Calculated properties

rev-vdW-DF2 on r2SCAN+rVV10 geometries gives the reaction Hf-O + H2 → Hf-H + H-O of one molecule with one Hf-O bond in La₂Hf₂O₇ (amorphous) (at one 2.15 Å bond picked for a low transition state and for a low product, with the attacked Hf bonded to 6 O, and the leaving O to 2 Hf and 2 La at angles of 90°, 123° and 126° to the bond) (remark: barely checked against measurements; a learned potential made the glass; other bonds change too; probably about 0.2 eV too low, to judge by coupled cluster on molecules; the search is unsure in glasses with a metal; the energy may include a settling of the glass) a transition state energy ETS (referenced to the free gas and pristine glass) of 0.61 eV. PBEsol on HSE06 geometries gives the complex formed by Mg replacing In and Ti replacing In in bixbyite indium oxide in Ia-3, No. 206 (charge +1, spin 1/2, on the In site with 6 O at a mean 2.18 Å and the In site with 6 O at a mean 2.19 Å, about C1 symmetry, nucleus: In with 6 O at 2.12 to 2.36 Å, 2.36 Å from the atom with the most spin) (remark: a lower, rearranged state exists; the isotropic part lacks core polarization) a Fermi contact hyperfine parameter a of ¹¹⁵In of -28.4 MHz and a b(¹¹⁵In) (A∥ = a + 2b) of -1.16 MHz. ωB97X-D3(BJ) gives the protonolysis reaction Hf(NH₂)Cl₃(g) + NH₃(g) → Hf(NH₂)₂Cl₂(g) + HCl(g) a ΔS‡ (298 K, 1 bar, singlet path, vs. separated reactants) of -151.6 J/(mol K) and a zero-point energy of the singlet transition state relative to the separated reactants of -5.1 kJ/mol. r2SCAN+rVV10 on r2SCAN geometries gives (111) cleavage through a layer of substitutional Bi on Cu sites in copper (Cu) in Fm-3m, No. 225 (2.01 Bi atoms/nm² (1 per 9 primitive surface cells), charge-neutral supercell, cleaved between atomic layers 2.06 Å apart) (remark: not checked against measurements) a change in unrelaxed cleavage energy per Bi atom with respect to the pristine crystal of -1.85 eV, a peak cohesive stress in unrelaxed cleavage, approximated by the stress at r2SCAN's peak-stress opening of 20.0 GPa and a peak traction change Δσ_max/σ_max,0 relative to the pure crystal (estimated at the r²SCAN peak opening) of -16.9 %. r2SCAN gives a Ga atom (bonded to 4 O; 2.46 Å from the defect) at interstitial H (charge -1; as a hydroxyl; nearest metals In at 2.4 Å, Ga at 2.5 Å, In at 2.5 Å, In at 2.6 Å and Zn at 2.7 Å) in amorphous In-Ga-Zn-O (In:Ga:Zn = 4:1:1) (remark: not checked against measurements; a learned potential made the glass; it may ionize in a larger cell; metals trap two of the electrons, and in HSE06 such forms are almost never as stable as charge +1; includes a lasting rearrangement of the glass; without the cell's charged background, about 0.2 eV higher per unit of positive charge; with the core hole its sign may differ) a Ga 1s binding energy shift in the initial-state approximation, relative to the Ga mean in the pristine film of -0.10 eV and an initial-state chemical shift of the Ga 1s XPS binding energy from the same atom's defect-free value of 0.11 eV. ωB97X-D3(BJ) gives the gas-phase ligand exchange Ir(acac)(CO)2 + SiH2Cl2 → IrCl(CO)2 + SiH2ClOC(CH3)(CHC(CH3)(O)) (acac: acetylacetonate) a molar reaction entropy ΔrS at T = 298 K and p = 1 bar of 31.8 J/(mol K). DD-RSH-CAM gives I replacing Se in 2H-molybdenum diselenide (remark: not converged with the cell's size; a charge may not be stable; this method missed its lab check) a (0/-) CTL above the VBM of 1.30 eV and a (0/-) CTL below the CBM of 0.08 eV. HSE06 gives the complex formed by Si replacing B and a B-site vacancy in cubic boron nitride (charge 0, spin 1, about Cs symmetry, nucleus: B with 4 N at 1.52 to 1.58 Å, 1.52 Å from the atom with the most spin) (remark: in a test radical the isotropic part was over 25% off the all-electron value) an isotropic ¹¹B hyperfine coupling constant of -10.0 MHz and a ¹¹B anisotropic hyperfine constant b (A∥ = a + 2b) of 1.42 MHz. r2SCAN gives the complex formed by Hf replacing Al and an O-site vacancy in rhombohedral lanthanum aluminate in R-3c, No. 167 (defect charge of +1) (remark: the vacancy's electrons may be shared out unevenly) a 4-atom average of the O net atomic charge (Bader) at 2.2 Å from the defect center of -1.45 e, a Bader atomic charge at a single Al site (distance to defect centre: 2.8 Å) of 2.19 e, a 3-atom average of the La net atomic charge (Bader) at 2.9 Å from the defect center of 2.05 e, a Bader atomic charge at a single O site (distance to defect centre: 3.0 Å) of -1.44 e, a Bader atomic charge at a single La site (distance to defect centre: 3.0 Å) of 2.09 e and a 2-atom average of the O net atomic charge (Bader) at 3.3 Å from the defect center of -1.57 e. PBEsol ΔSCF on r2SCAN+rVV10 geometries predicts that a Si atom (in SiH3; bonded to 3 H, and to N of the surface) of the adsorbed product of the step SiH3(NiPr2) → SiH3* + NiPr2* on bare AlN(10-10) (coverage 1.08 per nm²) (remark: not checked against measurements; the product may have lower forms) has a Si 2p3/2 core-electron binding energy shift (ΔCEBE) relative to Si attached to 3 H and N in an isolated SiH₃(NiPr₂) molecule of -0.20 eV. HSE06-D3(BJ)//r2SCAN+rVV10 predicts that the reaction SiH3(g) + H* → SiH4(g) (abstraction by a radical) at a surface Ge atom on H-covered Ge(001)-2×1 (2.56 nm² cell) (remark: r2SCAN+rVV10 missed its lab check on barriers; no saddle was found) has an overall reaction barrier, maximum energy rise from any state to a subsequent state, including product desorption of 0.34 eV. LDA gives Ruddlesden-Popper-type Ca₄Hf₃O₁₀ ((001)-oriented film under +2% biaxial strain, space group P21/c, axes of the ideal Ruddlesden-Popper cell with a ≤ b) (remark: the same calculation in PBEsol on the r2SCAN+rVV10 structure missed its lab check; the Ruddlesden-Popper cell can't hold tilts that may lower it) an ion-clamped dielectric constant in the a direction of 4.31, an ε∞ along b of 4.31 and an ε^∞_cc of 4.20. r2SCAN+rVV10 gives RuCp2 adsorbed on GaN(10-10), with one NH2 on each top Ga and one H on each top N (non-dissociative adsorption, θ = 1.01 nm⁻²) a surface preparation energy (distortion to the adsorption geometry) of 0.01 eV, an adsorbate contribution to the deformation energy of 0.00 eV, an adsorbate-surface interaction energy E_int at the adsorbed geometry of -0.64 eV and a change in nonlocal dispersion energy on adsorption of -0.45 eV. harmonic transition-state theory on optB88-vdW//rev-vdW-DF2 predicts that the reaction AlH(hfac)* → AlH* + hfac* on Al/Cu-terminated θ-CuAl2(101) (hfac: hexafluoroacetylacetonate) (remark: the same calculation in rev-vdW-DF2 missed its lab check on barriers; the surface itself rearranges; the saddle has no imaginary mode on a rigid slab) has a log10(k_rev/s⁻¹) at 300 °C, per site at unit coverages of 8.9. HISS gives the complex formed by H in an interstitial position and H in an interstitial position in β-silicon nitride (total magnetization (μB): 0 for q = +2, 1 for q = +1) (remark: one charge is never the lowest (negative U); the pair isn't bound at some charges; such values missed their lab check) a ΔE_rel at q = +2, initial geometry q = +1 of 4.79 eV. r2SCAN on PBEsol geometries predicts that randomly placed Ta atoms on Al sites in Al in Fm-3m (2.9 per 100 lattice sites) has an estimated relative weight of Al states in the Fermi-level PDOS of 75 % and an estimated relative weight of Ta states in the Fermi-level PDOS of 25 %. r2SCAN gives B at a vacancy trap on the N sublattice of Nb₄N₃ in I4/mmm, No. 139 (lowest-energy N site, B coordinated to 6 Nb) (remark: rough, from a coarse k-mesh) a defect relaxation volume of 4.3 Å^3. r2SCAN+rVV10 predicts that an N atom (bonded to 2 H, and to Si of the surface) of intact adsorbed NH2 on dimerized Si(100) (2×1) with a monolayer of H, one on each dimer atom (adsorbed at a surface density of 0.85 × 10¹⁴ per cm²) (remark: at best metastable, as a reacted form is lower; a bond of the surface opens) has an internuclear distance of the nitrogen-hydrogen bond of 1.01 angstrom, an adsorbate–surface N–Si bond length of 1.73 angstrom and a z − z(top heavy atom of the adsorbate-free surface) of 1.0 angstrom. PBEsol gives the band of the Hf-N stretch of N bonded to two C, Hf and Zn (mixed with the skeletal bend at N bonded to two C, Hf and Zn; skeletal bend at Zn bonded to N and three O; one mode per cell) at the reacting site after the step Zn-O-H* + Hf(NMe2)4 → Zn-O-Hf(NMe2)3* + HNMe2 (earlier: ZnMe2 binds at O-H and loses Me as CH4, then H2O replaces the grafted group's Me with OH, releasing CH4) on low-cristobalite SiO₂(101) (single-silanol coverage: 4.9 nm⁻²) (lateral cell size 1.6 nm²) (remark: not checked against measurements; the product may have lower forms; rough, from few k-points) an integrated IR absorption intensity per cell, summed over both in-plane polarisations of 16 km/mol. binary-encounter-Bethe (BEB) theory on G0W0 levels//ωB97X-D3(BJ) gives gaseous Ti(OMe)4(OH2) (name: aquatetramethoxotitanium) (remark: not checked against measurements) a total cross section for ionization by electron impact at 70 eV of 26.2 Å², a total cross section for ionization by electron impact at 100 eV of 26.1 Å², a total cross section for ionization by electron impact at 200 eV of 21.6 Å², a total cross section for ionization by electron impact at 500 eV of 13.1 Å² and a total cross section for ionization by electron impact at 1000 eV of 8.06 Å². r2SCAN predicts that an O atom (bonded to 1 In and 3 Zn; 2.81 Å from the defect) at interstitial H (charge +1; as a hydroxyl; nearest metals In at 2.4 Å, Zn at 2.4 Å, Zn at 2.5 Å, Zn at 2.6 Å and Zn at 2.7 Å) in amorphous In-Ga-Zn oxide (In:Ga:Zn = 2:1:3) (remark: such values missed their lab check; a learned potential made the glass) has a ¹⁷O NMR quadrupolar coupling parameter C_Q of 3.08 MHz and a quadrupolar asymmetry parameter ηQ of 0.70. rev-vdW-DF2 gives *SiI₂N(CH₃)₂ decomposition to *N(CH₃)₂ + *SiI₂ over the Si-terminated (021) facet of ZrSi₂ (lattice constants c < a < b) (remark: the barrier may be too low, as DFT didn't follow the whole path) a N-Si bond length in the transition state (breaking bond) of 2.62 angstrom, a ν_imag of the transition state (magnitude, slab frozen) of 107 1/cm, a net adsorbate charge at the transition state from Bader analysis of -1.02 e and a zero-point energy correction to the forward activation energy of -0.04 eV. HSE06 gives C replacing O in polar orthorhombic hafnium oxide in Pca2₁, No. 29 (on O bonded to 3 Hf at 2.10 Å on average, magnetization 0 μB per cell at charge 0 and 1 μB per cell at charge -1, not the lowest-energy form at charge -1) (remark: a lower electronic state was found; from an extrapolated curve; such values missed their lab check) a ΔE_rel at q = -1, initial geometry q = 0 of 3.37 eV. r2SCAN on r2SCAN+rVV10 geometries gives a C atom (in C5H5; bonded to H and 2 C; C-C 1.41 Å) of reacted NiCp2 (split into C5H5Ni (on N) and C5H5 (on Ti)) on TiN(100) (clean surface) (adsorbed at a surface density of 0.86 × 10¹⁴ per cm²) (remark: other products may be lower) a ground-state q_Bader(C) of -0.17 e, a final-state partial charge on C from Bader analysis, including the charge of the core hole of -1.22 e and a gain in QTAIM electron population of the adsorbate due to the core hole (exaggerates the charge transfer) of 0.52.